1. vapor-phase ligand metathesis of TaF5 with BCl3 giving TaClF4 and BCl2F: r2SCAN-D4//ωB97X-D3(BJ) (remark: not checked against measurements) ΔHr(T = 298 K) -29.9 kJ/mol
2. single Bi atom on freestanding monolayer 1H-WSe2 with a V_W defect: RPBE on r2SCAN+rVV10 geometries (remark: not checked against measurements; a trap on the path costs more to leave; from below, a trap on the path costs more to leave; assumes that the spin changes freely; leaving the opening costs more) ΔE‡ for downward passage through the sheet, relative to the landing site on the upper face 1.44 eV, activation energy for passing through the sheet from below, starting from the landing site 1.44 eV
3. gaseous SiMe2(NMe2)2⁺, doublet, cation of: bis(dimethylamino)dimethylsilane: ωB97X-D3(BJ) Hirshfeld charge q(Si) 0.48 e, sum of Hirshfeld atomic charges within each CH3 ligand 0.00 e, net Hirshfeld charge of each dimethylamido group 0.26 e, unpaired spin population on silicon from Hirshfeld analysis 0.01, Hirshfeld spin population per CH3 ligand 0, Hirshfeld spin population ρs of each NMe₂ ligand 0.50
4. w-aluminium nitride, C substituting for Al, charge +1, no free-carrier scattering, 1e20 defects/cm³, 300 K, relaxation-time approximation: HSE06 (partly with r2SCAN force constants) + T-matrix and Boltzmann transport (remark: the same calculation in r2SCAN missed its lab check on dopants that give free carriers; the defect's scattering is probably a little low) frequency up to which the spectral thermal conductivity integrates to 50% of κ_lat 4.1 THz, phonon MFP Λ at κ_cum/κL = 50% 520 nm
5. CH3CC adsorbed on Al-terminated θ-CuAl2(001): rev-vdW-DF2 (remark: this method missed its lab check; the surface itself rearranges) reaction energy of formation from gaseous CH4 and gaseous H2 3.64 eV
6. the reaction 9/2 [Cu(Me-amd)]2(g) + 9 [Al(CH3)2Cl]2(g) → Cu9Al4(s) + 9 Al(Me-amd)Cl2(g) + 5 Al(CH3)3(g) + 21 CH3(g), Me-amd: N,N'-dimethylacetamidinate: ωB97M(2) with measured sublimation enthalpies and rev-vdW-DF2's formation energy of the solid (remark: the same calculation in ωB97M-V missed its lab check) reaction enthalpy at 298 K 31.16 eV
7. *CH3NH2 → *CH3 + *NH2 on β-Mo2N(001) (Mo/N-terminated): optB88-vdW//rev-vdW-DF2 (remark: not checked against measurements) reaction energy with each species adsorbed separately -0.42 eV
8. reaction dmap* + HI* → Hdmap* + I* on Ni(111), Hdmap: 1-dimethylamino-2-propanol, dmap: 1-dimethylamino-2-propoxide: rev-vdW-DF2 (remark: not checked against measurements) reaction energy with each species adsorbed separately -1.15 eV
9. orthorhombic Pb2Pd3As (Cmc21, orthorhombic), r2SCAN structure, axes c < b < a: PBEsol + Boltzmann transport with a constant mean free path (remark: the same calculation in r2SCAN missed its lab check) ordinary Hall coefficient for B ∥ a and ωcτ ≪ 1 at 295 K (RH < 0 for electrons) -4.68 ×10⁻¹⁰ m³/C, ordinary low-field Hall coefficient RH for B ∥ b at 295 K (negative for electrons) -3.42 ×10⁻¹⁰ m³/C, low-field ordinary Hall coefficient RH at 295 K for B ∥ c -2.48 ×10⁻¹⁰ m³/C, orientationally averaged weak-field ordinary Hall coefficient at 295 K -3.53 ×10⁻¹⁰ m³/C
10. diamond cubic elemental silicon (Fd-3m, cubic), complex of a H interstitial and an Au substitutional, charge +1, spin 1/2, about C1 symmetry, nucleus: Si with 4 Si at 2.35 to 2.36 Å, 3.8 Å from the atom with the most spin: r2SCAN on HSE06 geometries (remark: the isotropic part lacks core polarization) Si-29 contact hyperfine constant -20.5 MHz, A_dip(²⁹Si) (A∥ = A_iso + 2A_dip) -4.62 MHz
11. bare Ru(0001), reaction Hf(NEtMe)4 → C12H31HfN4* + H* (by C-H scission; Hf(NEtMe)4 = tetrakis(ethylmethylamido)hafnium) at a full inhibitor layer of aniline (bound by aniline → C6H6N* + ½ H2; 1.9 per nm²), less one molecule per cell,, 1.57 nm² cell, gas at 10 Pa: transition-state theory on optB88-vdW//r2SCAN+rVV10 (remark: not checked against measurements; assumes that the H is carried off; with estimated vibrations) base-10 logarithm of the per-site net rate in s⁻¹ at 150 °C, assuming no competing reactions 4.1, base-10 logarithm of the per-site net rate in s⁻¹ at 250 °C, assuming no competing reactions 4.1, base-10 logarithm of the per-site net rate in s⁻¹ at 350 °C, assuming no competing reactions 4.0
12. 3-atom Ag cluster on the TiN(111) surface terminated with a monolayer of NH substituting for the next N layer, lowest form found, unreacted with the surface: PBEsol (remark: the same calculation in r2SCAN+rVV10 missed its lab check; an idealized termination) energy gain per atom on clustering of isolated adatoms (positive if clustering is favourable) 0.84 eV, adatom detachment energy (one atom, final state an isolated adatom) 1.18 eV, energy per atom relative to the bulk metal 1.54 eV, cluster binding energy per atom with respect to atoms in vacuum (> 0 if bound) 1.55 eV
13. Sr-doped tetragonal (P42/nmc) Hf0.5Zr0.5O2 with Sr on 3.12% of cation sites and compensating vacancies on 1.56% of O sites, clamped to the polar phase's (001) plane at -2% biaxial strain, in its own lowest orientation, one quasi-random Zr16Hf15SrO63 cell: r2SCAN (remark: not checked against measurements; the tetragonal cell is distorted, and is tetragonal only on average) shortest cell edge in the pseudocubic setting 4.956 Å, intermediate-length cell edge in the pseudocubic setting 5.172 Å, length of the longest pseudocubic cell edge 5.250 Å
14. reaction Pt(MeCp)* → Pt(cyclo[C(CH2)CHCHCHCH])* + H* on Si-terminated PtSi(011) (axes b < a < c): rev-vdW-DF2 (remark: this method missed its lab check) intrinsic activation energy of the surface step, from the adsorbed reactant 0.59 eV
15. gas-phase dissociative ionization e⁻ + Mo(MeCp)(CO)2 → Mo(CO)2⁺ + MeCp + 2 e⁻: B2GP-PLYP-D3(BJ)//ωB97X-D3(BJ) (remark: not checked against measurements) thermochemical threshold at 0 K 11.74 eV
16. an In vacancy with added H near the interface of amorphous Al2O3 on amorphous In3GaZn2O8, 2.3 Å into the amorphous In3GaZn2O8 from interface 1: HSE06 (remark: one site in one model) net spin magnetic moment in charge state -1 1 μ_B, nearest-neighbour distance of the H atom (H–O), q = -1 0.974 Å, intrinsic atomic orbital charge, H atom, q = -1 0.38 e, Hirshfeld spin population of the most spin-polarized atom, O, charge state -1 0.50 μ_B
17. amorphous InGaZnO4 of low density (5.53 g/cm³), O atom (bonded to 2 In and 1 Ga; 3.57 Å from the defect) at interstitial H (charge -1; as a hydroxyl; nearest metals Ga at 2.4 Å, In at 2.6 Å, In at 2.7 Å, Ga at 2.7 Å and Ga at 2.9 Å): HSE06 on r2SCAN geometries (remark: such values missed their lab check; a learned potential made the glass; metals trap two of the electrons, and in HSE06 such forms are almost never as stable as charge +1) ¹⁷O NMR quadrupolar coupling parameter C_Q 3.56 MHz
18. third transition state in the aqueous cleavage of the Ge-Ge bond of Ge(GeH3)(OH)2-GeH3 (a cluster model of germanium) by OH⁻, 3 further explicit waters, etchant at 1 mol/L, associative path; at this point: H transfer: ωB97M-V/SMD//B3LYP-D4 IAO-derived charge of the germanium center 1.31 e, IAO-derived partial atomic charge on the Ge being displaced -0.06 e
19. CO adsorbed on Ir(111), with a quarter layer of O in fcc hollows (2×2), coverage 0.98 per nm², intact: r2SCAN+rVV10 closest bonding distance of adsorbate C to surface Ir 1.84 Å, largest adsorption-induced change in C-O bond length 0.019 Å
20. isolated neutral Sb–Sb diatomic system, lowest electronic state found, relative to the separate atoms: scalar-relativistic PBE0 (remark: not checked against measurements) pair interaction energy at an interatomic distance of 0.8 Å 746.5 eV, pair interaction energy at an interatomic distance of 0.9 Å 476.6 eV, pair interaction energy at an interatomic distance of 1 Å 302.0 eV, pair interaction energy at an interatomic distance of 1.1 Å 192.7 eV, pair interaction energy at an interatomic distance of 1.2 Å 124.6 eV, pair interaction energy at an interatomic distance of 1.3 Å 81.72 eV
21. amorphous indium zinc oxide with an atomic In:Zn ratio of 1:1, In atom (neighbours O at 2.15, 2.17, 2.19 and 2.24 Å; H at 1.80 Å; nearest metal Zn at 2.96 Å; 1.8 Å from the defect) at interstitial H (charge -1; as H on metal; nearest metals In at 1.8 Å, Zn at 2.3 Å, Zn at 2.7 Å, Zn at 2.9 Å and Zn at 3.0 Å): r2SCAN (remark: not checked against measurements; a learned potential made the glass; usually not the lowest form at this charge; includes a lasting rearrangement of the glass; without the cell's charged background, about 0.2 eV higher per unit of positive charge; with the core hole its sign may differ) In 1s binding energy shift in the initial-state approximation, relative to the In mean in the pristine film -0.12 eV, initial-state In 1s core-level shift (CLS) from the same atom's binding energy in the pristine structure 0.02 eV
22. gaseous In(NMe2)2, name: bis(dimethylamido)indium: PBE0-D3(BJ)//ωB97X-D3(BJ) (remark: not checked against measurements; a ground state's spin is unsure) AIE 6.40 eV
23. Cu2O(100) with 5.6 bridging OH per nm² (a model of copper's native oxide), tetrakis(ethylmethylamido)hafnium adsorbed, 1.43 nm² cell: rev-vdW-DF2//r2SCAN+rVV10 (remark: not checked against measurements) adsorption energy for molecular (undissociated) adsorption, negative if favorable -1.11 eV
24. amorphous Zn2SiO4, reaction Si-O + H2O → Si-OH + H-O of one molecule with one Si-O bond, at one 1.6 Å bond picked for a low transition state, with the attacked Si bonded to 4 O, and the leaving O to 1 Si and 1 Zn at an angle of 109° to the bond: PBE0-D3(BJ) on r2SCAN+rVV10 geometries (remark: a learned potential made the glass) calculated zone-centre energy gap of the cell prior to the molecule's arrival 4.84 eV, calculated HOMO–LUMO gap of the reactant-complex cell at Γ 4.91 eV, calculated Eg (supercell, Γ, product state) 4.89 eV
25. monoclinic hafnium dioxide, Mo substituting for Hf, net spin 0 μB at charge +2 and 1 μB at charge +1: HSE06 mass-weighted displacement ΔQ between charge states +2 and +1 1.78 amu^½ Å, maximum displacement of any atom between the q = +2 and q = +1 geometries 0.13 Å
26. rubidium-intercalated graphite (RbC8), r2SCAN structure, axes a < b < c: r2SCAN + spin-orbit coupling + Boltzmann transport with a constant mean free path (remark: the same calculation in r2SCAN missed its lab check; so anisotropic that a polycrystal's value can lie far from the mean) apparent carrier conc. n_Hall at 295 K (from magnitude of avg. RH) 1.56 ×10²² cm⁻³, Hall mobility at 295 K normalized to a 1 nm mean free path 1.82 cm²/(V s)
27. α-quartz SiO2 (P3221), Br on O's site, net spin 0 μB at charge +1 and 1 μB at charge 0: DD-r2SCAN (remark: from an extrapolated curve; such values missed their lab check) reorganization energy in charge state 0, from the optimized geometry of charge state +1 4.36 eV
28. SiClI3(ads) → SiClI2(ads) + I(ads) on CoSi(100) with mixed Co/Si termination: RPBE//rev-vdW-DF2 (remark: not checked against measurements; an adsorbate has partly split) reaction energy with each species adsorbed separately -0.68 eV
29. gaseous ScBr3, name: scandium tribromide: ωB97M-V//ωB97X-D3(BJ) (remark: not checked against measurements) first vertical ionization energy 10.73 eV, AIE 10.13 eV, vertical electron affinity EA_v 1.85 eV, adiabatic electron affinity EA_ad 2.14 eV, vertical photodetachment energy of the anion 2.39 eV
30. tetragonal HfO2:Si,Sn (P42/nmc, 3.12% Si and 3.12% Sn relative to all cations), stress-free, one quasi-random Hf30SiSnO64 cell: r2SCAN+rVV10 (remark: the tetragonal cell is distorted, and is tetragonal only on average) unit-cell volume per cation site 33.10 Å3
31. cubic ruthenium monoaluminide (Pm-3m, cubic), freestanding 0.63-nm-thick (110)-oriented thin film, 3 atomic layers, with 7.9 H atoms/nm² adsorbed in an ordered layer on the top face: RPBE on rescaled r2SCAN geometries (remark: functionals differ widely on its moments) maximum magnetic moment per atomic site 0.00 μ_B
32. a free-standing (11-20) film of 2 cation layers cut from α (corundum, R-3c) Ga2O3, indexed on a 5.0 × 5.0 × 13.4 Å cell, bare: r2SCAN+rVV10 (remark: not checked against measurements; it may have no barrier to the lower form; only metastable) cation Bader charge averaged over cation layer 1 on both sides (layer 1 = outermost) 1.91 e